Computed values

| crystal | symmetry | case | theory | mean outward shift of the defect site's first shell of neighbours [Å] | largest shift of a host atom [Å] |
|---|---|---|---|---|---|
| Co3NiSi8 | Pmmm | neutral Co vacancy (site 2 of 2), 24-atom cell | GGA-PBE | -0.076 | 0.114 |
| NbTa2N3 | P-6 | neutral Nb-site vacancy (VNb), 36-atom host supercell | GGA-PBE | 0.060 | 0.095 |
| AlGa5N5P | R3 | neutral P-on-N antisite defect (PN) (site 3 of 3), 24-atom host supercell | GGA-PBEsol | 0.274 | 0.279 |
| VZrSe4 | Pc | neutral Se-site vacancy (v_{Se}) (site 1 of 4), 24-atom host supercell | GGA-PBEsol | 0.149 | 0.240 |
| Ti8C5 | R-3m | neutral C vacancy (site 1 of 3), 26-atom cell | r²SCAN | 0.061 | 0.070 |
| ordered Sc0.75Al0.25N | C2/m | neutral N-site vacancy (VN) (next to 2 Al and 4 Sc), 32-atom host supercell | GGA-PBE | 0.080 | 0.120 |
| TaNbC2 | P-6m2 | neutral C vacancy (next to 2 Nb and 3 Ta), 48-atom cell | LDA | -0.016 | 0.106 |
| Si2GeN4 | P21/m | neutral Si-site vacancy (VSi) (site 1 of 2), 28-atom host supercell | GGA-PBEsol | 0.091 | 0.179 |